DFT results

PBE0-D3(BJ)/SMD//B3LYP-D4 gives the aqueous hydrolysis of the silicon model compound Si(SiH3)(OH)2-SiH3 at the Si-Si bond (3 further explicit waters, in pure water, an alternative to the lowest path found, associative path) (remark: this method missed its lab check) a ΔG‡ at 25 °C (maximum rise in G from the reactants or any prior minimum) of 91.4 kJ/mol. PBE0-D3(BJ)/SMD//B3LYP-D4 gives the aqueous cleavage of the Si-N bond of Si(NHSiH3)2(OH)-NHSiH3 (a cluster model of silicon nitride) by water (helped by ethylenediamine) (3 further explicit waters, etchant at 1 mol/L, an alternative to the lowest path found, associative path) (remark: this method missed its lab check; ωB97M-V's Si-N barriers are far below those from measured etch rates) a ΔG‡ at 25 °C (maximum rise in G from the reactants or any prior minimum) of 59.8 kJ/mol. ωB97M-V/C-PCM//B3LYP-D4 gives Si–N bond cleavage in the silicon nitride cluster model SiF3-N(SiH3)2 by HF with HCl in aqueous solution (3 further explicit waters, etchant at 1 mol/L, its parts already together, associative path) (remark: this method missed its lab check; ωB97M-V's Si-N barriers are far below those from measured etch rates) a ΔG‡ at 25 °C (maximum rise in G from the reactants or any prior minimum) of 54.0 kJ/mol and a log10 k (Eyring, per bond, k in s⁻¹, 25 °C, 1 M preassociated etchant) of 3.3. ωB97M-V/C-PCM//B3LYP-D4 predicts that the aqueous oxidation of the Si-Si bond of SiH2-SiH2 in the ring SiH2(SiH2)4 (a cluster model of amorphous silicon) by HO2⁻ (3 further explicit waters, etchant at 1 mol/L, an alternative to the lowest path found, multistep oxidation) (remark: this method missed its lab check) has a ΔG‡ at 25 °C (maximum rise in G from the reactants or any prior minimum) of 46.1 kJ/mol. r²SCAN-D4/SMD//B3LYP-D4 gives the aqueous oxidation of the Si-Si bond of SiH2(OH)-Si(SiH3)3 (a cluster model of silicon) by peracetic acid (3 further explicit waters, etchant at 1 mol/L, an alternative to the lowest path found, multistep oxidation) (remark: this method missed its lab check) a ΔG‡ at 25 °C (maximum rise in G from the reactants or any prior minimum) of 53.6 kJ/mol. LC-ωPBE-D3(BJ)/SMD//B3LYP-D4 gives Si-H bond oxidation by HO2⁻ in water (Si cluster model SiH(SiH3)2-H) (3 further explicit waters, etchant at 1 mol/L, multistep oxidation) (remark: this method missed its lab check) a ΔG‡ at 25 °C (maximum rise in G from the reactants or any prior minimum) of 107.8 kJ/mol and a base-10 logarithm of the per-bond Eyring rate in s⁻¹ at 25 °C and an etchant concentration of 1 mol L⁻¹ of -6.1. ωB97M-V/C-PCM//B3LYP-D4 predicts that the aqueous cleavage of the Si-C bond of SiF3-CH3 (a cluster model of a low-k organosilicate) by water (helped by ethylenediamine) (3 further explicit waters, etchant at 1 mol/L, associative path) (remark: this method missed its lab check) has a ΔG‡ at 25 °C (maximum rise in G from the reactants or any prior minimum) of 140.7 kJ/mol and a base-10 logarithm of the per-bond Eyring rate in s⁻¹ at 25 °C and an etchant concentration of 1 mol L⁻¹ of -11.9. PBE0-D3(BJ)/SMD//B3LYP-D4 gives the aqueous oxidation of the Si-P bond of SiH2(OH)-PH2 (a cluster model of phosphorus-doped silicon) by H2O2 (3 further explicit waters, etchant at 1 mol/L, an alternative to the lowest path found, multistep oxidation) (remark: this method missed its lab check) a ΔG‡ at 25 °C (maximum rise in G from the reactants or any prior minimum) of 99.5 kJ/mol. r²SCAN-D4/SMD//B3LYP-D4 predicts that the aqueous oxidation of the Si-Si bond of SiH3-SiH3 (a cluster model of silicon) by peracetic acid with HF (3 further explicit waters, etchant at 1 mol/L, its parts already together, one-step oxidation) (remark: this method missed its lab check) has a ΔG‡ at 25 °C (maximum rise in G from the reactants or any prior minimum) of 79.4 kJ/mol and a log10 k (Eyring, per bond, k in s⁻¹, 25 °C, 1 M preassociated etchant) of -1.1. ωB97M-V/SMD//B3LYP-D4 gives the aqueous cleavage of the Si-H bond of Si(GeH3)F2-H (a cluster model of SiGe) by HF2⁻ (3 further explicit waters, etchant at 1 mol/L, associative path) (remark: this method missed its lab check) a ΔG‡ at 25 °C (maximum rise in G from the reactants or any prior minimum) of 28.7 kJ/mol, a base-10 logarithm of the per-bond Eyring rate in s⁻¹ at 25 °C and an etchant concentration of 1 mol L⁻¹ of 7.8 and a log_10 of the second-order transition-state theory rate constant per bond in M⁻¹ s⁻¹ (25 °C, dilute limit) of 8.2. PBE0-D3(BJ)/SMD//B3LYP-D4 gives the aqueous hydrolysis of the silicon model compound SiH2(OH)-SiH2OH at the Si-Si bond (3 further explicit waters, in pure water, associative path) (remark: this method missed its lab check) a ΔG‡ at 25 °C (maximum rise in G from the reactants or any prior minimum) of 106.7 kJ/mol and a log₁₀(k_TST/s⁻¹) per bond (pure H₂O, 25 °C) of -5.9. LC-ωPBE-D3(BJ)/SMD//B3LYP-D4 predicts that HF-mediated Si–N bond cleavage in the Si(NHSiH3)(OH)2-NHSiH3 cluster model of SiN_x in water (3 further explicit waters, etchant at 1 mol/L, associative path) (remark: this method missed its lab check; another path, with a much lower barrier, may be taken instead; ωB97M-V's Si-N barriers are far below those from measured etch rates) has a ΔG‡ at 25 °C (maximum rise in G from the reactants or any prior minimum) of 53.7 kJ/mol and a base-10 logarithm of the per-bond Eyring rate in s⁻¹ at 25 °C and an etchant concentration of 1 mol L⁻¹ of 3.4.